- InCsSb (C2/m): r2SCAN+rVV10 electron effective mass m* 0.20 m_0